PBEsol gives half-Heusler ZrPdGe a C44 of 75.16 GPa, a Poisson's ratio ν_H in the Hill approximation of 0.320, a longitudinal sound velocity v_l (polycrystalline) of 5.313 km/s, a v_t (polycrystal) of 2.733 km/s and an elastic-constant Debye temperature T_D of 342.6 K.